First-principles data

Task: estimate the r2SCAN shifted to the HSE06 gap result for BiCsF6 (R-3).
Answer: direct absorption onset at α = 1 μm⁻¹ 5.68 eV, calculated absorption onset relative to the band gap 0.28 eV, direct absorption onset at α = 10 μm⁻¹ 5.86 eV, α at 589 nm (direct transitions only) 0.00 per μm and ideal solar conversion efficiency of a 0.5 micron thick PV cell without phonon-assisted absorption 0.0 %